Calculated properties

* Si: silicon with 2 O added, structure 762746: r2SCAN energy from the start -0.39 eV